Simulation summary

formula & symmetry & case & measured & theory & result \\
\hline
Pt2Al3Si & Pmma & - & - & r²SCAN & shear modulus 39 GPa; Young's modulus 109 GPa \\
FeGeNb & #189 & - & - & r²SCAN & density 8.36 g/cm³; energy above competing phases 19 meV/atom; cohesive energy 5.34 eV/atom; states at Fermi level 0.52 per eV per atom \\
CrTe & Fm-3m & - & CrTe (P63/mmc): saturation moment per atom = 1.2 μB & r²SCAN & net magnetic moment 2.0 μB/atom \\
CoMnNb & #63 & - & - & r²SCAN & density 8.34 g/cm³; cohesive energy 4.88 eV/atom; states at Fermi level 0.87 per eV per atom \\
BiFe & #2 & - & - & r2SCAN+rVV10 & formation energy 0.1 eV/atom \\
InLa3NiS7 & #173 & - & - & r²SCAN & density 4.69 g/cm³; energy above competing phases 93 meV/atom; cohesive energy 5.03 eV/atom \\
RuSbTe4 & #12 & - & - & r2SCAN+rVV10 & formation energy 0.0 eV/atom \\
GaS5SnTa & #1 & no spin & - & r2SCAN+rVV10 & volume 23 Å³/atom \\